Computed values

Formula & Space group & Case & Method & Remark & Substitutional energy [eV] \\
\hline
In4Ga3N7 & Cm, monoclinic & C_N (site 6 of 7), on 1 of 21 sublattice sites & r2SCAN & - & 3.1 \\
MgSnSb2 & I-42d, tetragonal & Ca_Mg, on 1 of 10 sublattice sites & MACE-MPA-0 (machine-learned potential) & - & -0.2 \\
stannite-type Cu2CdSnTe4 & - & Hg_Cd, on 1 of 4 sublattice sites & optB88-vdW & doubtful: it includes the strain energy of another functional's geometry & 0.6 \\
ZnInAlTe4 & I-4, tetragonal & Zr_In, on 1 of 5 sublattice sites & PBEsol & - & 0.4 \\
V3Ga2N & P4132, cubic & B_N, on 1 of 4 sublattice sites & PBEsol & - & 1.9 \\
Ba2Au4Sn3Sb & C222, orthorhombic & Ag_Au (site 1 of 3), on 1 of 12 sublattice sites & PET-OMat-S (machine-learned potential) & - & 0.5 \\
InGa2B2As5 & R3m, rhombohedral & Si_B (site 2 of 2), on 1 of 8 sublattice sites & r2SCAN+D4 & doubtful & -0.5 \\
Ca2CuO3 & Immm & Na substituting for Ca, 1 in 10 & PBEsol & - & 3.0 \\
HfZrCS & P-6m2, hexagonal & P_S (next to 6 Hf), on 1 of 8 sublattice sites & PBEsol & - & 0.9 \\
Pt2Al3 & P-3m1, trigonal & Bi_Pt, on 1 of 12 sublattice sites & r2SCAN & - & 5.6 \\
Cu3SbSe4 & P-43m, cubic & I_Se, on 1 of 16 sublattice sites & PBEsol & - & 0.2 \\
TiAlN & I-4m2, tetragonal & Cr_Ti, on 1 of 10 sublattice sites & r2SCAN & - & 1.0 \\
alpha-FeSi2 & - & Nb_Si, on 1 of 16 sublattice sites & PBEsol & - & 1.4 \\
D022 TaPd3 & I4/mmm, tetragonal & Lu_Pd (site 1 of 2), on 1 of 27 sublattice sites & r2SCAN & - & 1.2 \\
Cd6SSe3Te2 & Pm, monoclinic & Bi_Te (site 1 of 2), on 1 of 8 sublattice sites & BEEF-vdW & doubtful: it includes the strain energy of another functional's geometry & 1.9 \\
PtPd6Cu & P4/mmm, tetragonal & Ag_Cu, on 1 of 4 sublattice sites & HSE06 & doubtful: it includes the strain energy of another functional's geometry & 0.4 \\
Sc4Ir2PdZn & R-3m, rhombohedral & Ag_Zn, on 1 of 4 sublattice sites & r2SCAN & doubtful & 0.3 \\
MgIn2Ga2 & P4/mbm, tetragonal & Tl_In, on 1 of 12 sublattice sites & PBEsol & - & 0.2 \\
Sc6MoO12 & R-3, rhombohedral & Sn_Sc, on 1 of 18 sublattice sites & PBEsol & - & 5.6 \\
BaMoO3 & P63/mmc, hexagonal & Bi_Mo, on 1 of 8 sublattice sites & PBEsol & - & 3.1 \\
MgSc2Au4Al & R-3m & In substituting for Mg, 1 in 4 & PBEsol & - & 0.3 \\
Ti2NbAl5 & I4/mmm, tetragonal & Zn_Al (next to 8 Al and 4 Nb), on 1 of 25 sublattice sites & HSE06 & doubtful: it includes the strain energy of another functional's geometry & 0.1 \\
Pt7In3 & P-1, triclinic & Au_Pt (site 1 of 4), on 1 of 21 sublattice sites & HSE06 & doubtful: it includes the strain energy of another functional's geometry & 0.5 \\
Pb3O4 & Pbam, orthorhombic & Ru_Pb (site 2 of 2), on 1 of 12 sublattice sites & r2SCAN+rVV10 & - & 2.5 \\
BaSr4Zn & P4/mmm & In substituting for Zn, 1 in 4 & r2SCAN+SOC & doubtful: it includes the strain energy of another functional's geometry & -0.8 \\
Ga2AlAsSb2 & Pm, monoclinic & Si_Ga (site 3 of 4), on 1 of 8 sublattice sites & LDA & doubtful: it includes the strain energy of another functional's geometry & 1.1 \\
Nb2Ni9Cu & P4/mmm, tetragonal & Au_Cu, on 1 of 4 sublattice sites & r2SCAN+rVV10 & - & 0.3 \\
Hf3Zr4N7 & R3, rhombohedral & Se_N (site 2 of 3), on 1 of 14 sublattice sites & r2SCAN-L & doubtful: it includes the strain energy of another functional's geometry & 4.4 \\
BaPtP2 & P2/m, monoclinic & Pd_Pt, on 1 of 8 sublattice sites & PBEsol & - & 0.4 \\
Hf3Ta4NbC8 & P2/m & B substituting for C (next to 3 Hf, 1 Nb and 2 Ta), 1 in 16 & PBEsol & - & 0.5 \\
PdCuZn2 & P4/mmm, tetragonal & Ag_Pd, on 1 of 8 sublattice sites & r2SCAN+D3(BJ)-ATM & - & 1.3 \\
HfTi2Te6 & - & Al_Ti in a sheet, on 1 of 8 sublattice sites & r2SCAN+rVV10 & doubtful: it includes the strain energy of another functional's geometry & 1.6 \\